Calculated properties

At the HSE06 hybrid DFT level, an interstitial Fe atom (Fe_i) in GaAs (net spin 4 μB at charge +2 and 3 μB at charge +1, in a metastable form at charge +1) (remark: such energies were too low in their lab check) shows a vertical emission energy if radiative (electron capture at charge +2) of 0.86 eV, a vertical photoionization energy (electron release from charge +1) of 1.16 eV, a vertical emission energy if radiative (hole capture at charge +1) of 0.20 eV and a vertical photoionization energy (hole release from charge +2) of 0.49 eV.

According to LAK on r²SCAN geometries, an O atom (bonded to 3 In and 1 Ga at 1.95 to 2.24 Å) in amorphous 3:1:1 indium-gallium-zinc oxide (defect-free, quenched sample 6) (remark: such values missed their lab check; a learned potential made the glass) has a quadrupole coupling C_Q of ¹⁷O of -1.70 MHz.

According to PW6B95-D3(BJ)//ωB97X-D3(BJ), the gas-phase protolysis YCp3 + HCOOH → Y(HCOO)Cp2 + CpH (remark: the same calculation in ωB97M-V missed its lab check on transition metals' reaction enthalpies) has a reaction enthalpy at 298 K of -65.3 kJ/mol.

According to LAK on r²SCAN geometries, an O atom (bonded to 2 In and 1 Ga at 1.84 to 2.09 Å) in indium gallium oxide (amorphous, 1 In per 2 Ga) (defect-free, quenched sample 8) (remark: such values missed their lab check; a learned potential made the glass) has a quadrupole coupling C_Q of ¹⁷O of -4.47 MHz.

At the ωB97M-V/SMD//B3LYP-D4 level, acidic Si–O hydrolysis (cluster: SiF3-OSiH3, model for: SiO2, etchant: aq. H3O⁺) (1 further explicit water, etchant at 1 mol/L, associative path) (remark: this method missed its lab check; with so few waters the separated reactants lie too high, so the etchant seems too reactive) shows a Gibbs energy of the reactant complex relative to the separated reactants (25 °C) of 32.8 kJ/mol, a Gibbs energy of the first transition state relative to the separated reactants (Si-O forms, 25 °C) of 80.0 kJ/mol, a Gibbs energy of the first intermediate relative to the separated reactants (adduct, 25 °C) of 73.0 kJ/mol, a Gibbs energy of the second transition state relative to the separated reactants (2 H transfers, 25 °C) of 105.8 kJ/mol and a Gibbs energy of the product complex relative to the separated reactants (25 °C) of 59.9 kJ/mol.

At the r²SCAN with HSE06 band edges level, Bi incorporated on the S sublattice (Bi_S) in cubic CdS (F-43m) (remark: spin-orbit coupling matters here, and is left out; this method missed its lab check) shows a transition level above valence band (+1/0) of 1.01 eV, a transition level below conduction band (+1/0) of 1.10 eV, a transition level above valence band (0/-1) of 1.58 eV and a transition level below conduction band (0/-1) of 0.53 eV.

According to HSE06 on r²SCAN geometries, an O atom (bonded to 3 In and 1 Zn; 3.77 Å from the defect) at interstitial H (charge +1; as a hydroxyl; nearest metals Zn at 2.4 Å, Zn at 2.5 Å, Zn at 2.7 Å, Zn at 2.8 Å and Ga at 3.1 Å) in amorphous 3:1:2 indium-gallium-zinc oxide (remark: such values missed their lab check; a learned potential made the glass) has a quadrupole coupling C_Q of ¹⁷O of -2.69 MHz.

According to DLPNO-CCSD(T)/CBS//B3LYP-D4 plus ωB97M-V/SMD solvation, the reaction H2O2 + Ge(OH)(GeH3)2(OGeH3) → Ge(OH)(OOH)(GeH3)2 + GeH3(OH) in aqueous solution (undissociated molecules at 1 mol/L in pure water, no explicit solvent) (remark: checked against only a few measurements) has a Gibbs energy of reaction at 25 °C of 1.5 kJ/mol.

At the DD-PBE0 on HSE06 geometries level, the La–Ge complex (La_Zr–Ge_Zr) in monoclinic ZrO2 (charge 0, spin 1/2, about C1 symmetry, nucleus: Zr with 7 O at 2.06 to 2.21 Å, 2.18 Å from the atom with the most spin) (remark: a lower, rearranged state exists; the isotropic part is numerically unsure by about 3 MHz; the isotropic part lacks core polarization) shows an isotropic ⁹¹Zr hyperfine coupling a of 6.82 MHz.

At the r²SCAN+rVV10//rev-vdW-DF2 level, the reaction Al(CH3)ClF* → AlClF* + CH3* on Al/Ru-terminated RuAl(110) (remark: this method puts whole depositions too far uphill; the slab's lower magnetic state isn't used) shows a reaction energy (each species adsorbed separately) of -0.13 eV.

According to rev-vdW-DF2, the PH3/ZrN(100) adsorption system with a bare substrate (coverage 0.73 per nm², intact) (remark: the program warned about an electronic state) has a shortest bond from adsorbate P to surface Zr of 2.79 Å.

According to r2SCAN meta-GGA, dissolved K in Ru2Al3 (I4/mmm) (rich limits set by the pure elements or spontaneous vacancies, ignoring other compounds) (remark: this method missed its lab check; may not be converged with the cell's size; this route is in doubt) has an equilibrium activation energy of diffusion by Ru vacancies, from its most stable site (Ru-rich) of 6.19 eV and an equilibrium activation energy of diffusion by Ru vacancies, from its most stable site (Al-rich) of 3.01 eV.

According to r²SCAN molecular dynamics, the recoil ejection of O from the surface of fluorinated rutile SnO2(110), with 4.7 terminal F and 4.7 bridging F per nm² (kick along the outward normal to the O atom, which has 3 O-Sn bonds to the surface and lies 2.02 Å below the highest atom, 1.29 nm² cell at 0 K, one trajectory after a recoil of 9.171 eV) has a rise of the O (at 71.14 fs) of 3.57 Å.

According to r²SCAN on HSE06 geometries, the O–Mg complex (O_N–Mg_B) in hexagonal BN (at the measured lattice, charge -1, spin 1/2, about Cs symmetry, nucleus: O with 2 B at 1.40 to 1.41 Å and 1 Mg at 2.01 Å, part of the defect, 3.48 Å from the atom with the most spin) (remark: in a test radical the isotropic part was over 25% off the all-electron value) has an isotropic ¹⁷O hyperfine coupling a of -30.1 MHz and an axial ¹⁷O hyperfine coupling b (A∥ = a + 2b) of -4.57 MHz.

At the r²SCAN+rVV10 level, a neutral N atom on Si's site in biaxially strained H-covered Si(001)-(2×1), ε = −1.5% (2.29 nm² cell) (remark: this method missed its lab check; includes a rearrangement of the surface; the dopant has lost some of that site's bonds) shows a segregation energy from the ninth atomic layer to the second atomic layer (negative if favourable) of -0.77 eV.

According to r2SCAN meta-GGA, a Zn atom (bonded to 4 O; to 3 O without the defect; 2.54 Å from the defect) at interstitial H (charge +1; as a hydroxyl; nearest metals Zn at 2.4 Å, Zn at 2.5 Å, Zn at 2.6 Å, Zn at 2.6 Å and Ga at 2.8 Å) in gallium zinc oxide (amorphous, 1 Ga per 5 Zn) (remark: not checked against measurements; a learned potential made the glass; without the cell's charged background, about 0.2 eV higher per unit of positive charge; with the core hole its sign may differ) has an initial-state Zn 1s binding-energy shift (relative to its element's mean in the defect-free film) of -0.17 eV and an initial-state Zn 1s binding-energy shift (relative to the same atom without the defect) of -0.30 eV.

According to r²SCAN+rVV10, SiH2Cl2 adsorbed on bare zinc-blende ZnS(110) (coverage 0.82 per nm², intact) (remark: this method missed its lab check) has an adsorption energy (negative if bound) of -0.62 eV.

At the HSE06 hybrid DFT level, interstitial O near the interface of HfO2/SiO2 on Si(110) (3.3 Å into the Si from interface 1, the upper (110) face of Si against SiO2, bonded to 2 Si at charge 0, Fermi level at the VBM of Si, against O2 molecules) (remark: one site in one model; not checked against measurements) shows a formation energy (charge 0) of -2.82 eV.

According to transition-state theory with Eckart tunneling on PW6B95-D3(BJ)//ωB97X-D3(BJ), the homogeneous gas reaction SiH2I2 + CF3 → SiHI2 + CHF3 (abstraction route) has a log10 of the rate constant in cm³ molecule⁻¹ s⁻¹ (100 °C, high-pressure limit) of -14.3, a log10 of the rate constant in cm³ molecule⁻¹ s⁻¹ (200 °C, high-pressure limit) of -14.1, a log10 of the rate constant in cm³ molecule⁻¹ s⁻¹ (300 °C, high-pressure limit) of -14.0 and a log10 of the rate constant in cm³ molecule⁻¹ s⁻¹ (400 °C, high-pressure limit) of -13.8.

According to r²SCAN-D4//ωB97X-D3(BJ) (ωB97X-V for some structures), the product complex of the gas-phase ligand exchange WH(O)Cl3 + AlH3 → WH2(O)Cl2 + AlH2Cl (singlet) (remark: not checked against measurements) has an enthalpy at 298 K relative to the separated reactants of -173.4 kJ/mol.

At the r²SCAN+rVV10 with HSE06 band edges level, P on Se's site in MgZnSe2 (P-4m2) (an ordered alloy, in the growth that favours it most, with chemical potentials relative to the elements of -0.38 eV for P and -1.48 eV for Se) (remark: the defect may not keep this charge in a larger cell; an unsure finite-size correction; not checked against measurements) shows a formation energy with Fermi level at valence band top (charge +3) of 1.25 eV.

According to r²SCAN ΔSCF on r²SCAN+rVV10 geometries, a surface O atom (bonded to H and Hf, and to Mo of the adsorbate; 0.1 Å below the adsorbate-free surface's top heavy atom; one of 2 alike) beside intact adsorbed Mo(NMe2)4 on amorphous HfO2 surface at a coverage of 6.7 OH per nm² (coverage 0.84 per nm²) (remark: its lab check passed, but had no case like this; one small patch, and a learned potential made the glass; a lower magnetic state wasn't used; at best metastable, as a reacted form is lower) has a core-level O 1s binding energy (from the vacuum level of the adsorbate-free surface, calibrated to one measured line) of 536.00 eV, a core-level O 1s binding-energy shift (relative to the substrate's own line) of 1.65 eV, an initial-state part of the O 1s shift (relative to the substrate's own line) of 0.71 eV and a final-state (screening) part of the O 1s shift (relative to the substrate's own line) of 0.94 eV.

At the r²SCAN+rVV10 level, the HfSSe-on-SnS2 bilayer, with the HfSSe layer ordered Se-Hf-S upward, going from AbC AcB to AbC BaC stacking by sliding (sites lettered from the bottom, anions in capitals, strained to a common lattice) (remark: not checked against measurements) shows a lattice constant of 3.671 Å, a biaxial strain of the SnS2 layer of 0.43 %, a biaxial strain of the HfSSe (Se-Hf-S from the bottom) layer of -0.43 %, a magnitude of the electrostatic potential step across a lone HfSSe layer on this lattice of 0.047 V, a change in the electrostatic potential step (vacuum above minus below) of -96.6 mV and a switchable 2D polarization (half the magnitude of the change in the vertical dipole per area) of 0.427 pC/m.

According to DD-RSH-CAM, an interstitial N atom (N_i) in ordered In0.25Al0.75As (P-43m) (an ordered alloy) has a distance from the N atom to its nearest neighbour, Al (charge +1) of 1.78 Å, a distance from the N atom to its nearest neighbour, As (charge 0) of 1.83 Å, a distance from the N atom to its nearest neighbour, Al (charge -1) of 1.79 Å and a distance from the N atom to its nearest neighbour, Al (charge -3) of 1.85 Å.

According to TASK, substitutional carbon (C_O) near the interface in an amorphous SiO2-on-InGaZnO4 stack, both layers amorphous (6.4 Å into the amorphous InGaZnO4 from interface 2) (remark: one site in one model; one charge is only metastable; the glass itself may hold the carrier; includes a wider rearrangement of the stack; an unsure charge correction; its depth differs with its charge; the same calculation in HSE06 missed its lab check) has a transition level above valence band of amorphous InGaZnO4 (+6/+5) of 3.02 eV.

According to rev-vdW-DF2//r²SCAN+rVV10, initially bare Si-Co-Si-trilayer-terminated CoSi2(111) after adsorption of 8.2 Cl per nm² (1.10 nm² cell) has a work function of 5.88 eV and a change in work function from the unmodified surface of 0.58 eV.

At the r²SCAN+rVV10 level, HNMe2 adsorbed on bare rutile GeO2(110) (coverage 0.93 per nm², intact) shows a net Bader charge on the adsorbate of 0.22 e and a vacuum level shift on adsorption of -1.24 eV.

According to HSE06 on r²SCAN geometries, an O atom (neighbours Zn at 1.90 Å (which has 4 O), In at 2.05 Å (5 O), In at 2.21 Å (4 O), In at 2.38 Å (6 O); 2.36 Å from the defect) at an O vacancy (charge 0; the missing O was bonded to 3 In; nearest metals In at 1.8 Å, In at 1.9 Å, In at 2.4 Å, Zn at 3.0 Å and In at 3.8 Å) in indium zinc oxide (amorphous, 5 In per 1 Zn) (remark: such values missed their lab check; a learned potential made the glass) has a quadrupole coupling C_Q of ¹⁷O of 1.50 MHz and a field-gradient asymmetry η of 0.79.

According to rev-vdW-DF2, PH2 adsorbed on Al/Cu-terminated θ-CuAl2(101) has a shortest bond from adsorbate P to surface Cu of 2.28 Å, a shortest bond from adsorbate P to surface Al of 2.36 Å and a P-H bond length within the adsorbate of 1.42 Å.

According to r²SCAN-D4//ωB97X-D3(BJ), the gas-phase dissociation Zr(vinyl)(NMe2)3 → Zr(NMe2)3 + C2H3 (remark: not checked against measurements) has a bond dissociation energy at 0 K of 3.31 eV.

At the ωB97M-V/SMD//B3LYP-D4 level, the first intermediate in the aqueous cleavage of the Si-O bond of Si-OH at a corner of the cube Si8O12, whose other corners bear H (a cluster model of SiO2) by H3PO4 (3 further explicit waters, etchant at 1 mol/L, associative path; at this point: adduct) shows a Si-O Wiberg bond order (bond to the leaving group) of 0.70, an intrinsic atomic orbital charge on the central Si of 1.89 e and an intrinsic atomic orbital charge on the leaving O of -0.86 e.

At the RPBE-D3//r²SCAN+rVV10 level, SiH(NMe2)3 adsorbed on bare bixbyite In2O3(111) (coverage 0.56 per nm², intact) (remark: not checked against measurements; at best metastable, as a reacted form is lower in r2SCAN+rVV10) shows an adsorption energy (negative if bound) of -1.24 eV.